Task: estimate the BEEF-vdW result for Cl incorporated on the C sublattice (site 1 of 2) in Hf4NbC2N3 [Cm, #8] (1 in 6) (remark: doubtful: it includes the strain energy of another functional's geometry).
Answer: substitutional energy 3.32 eV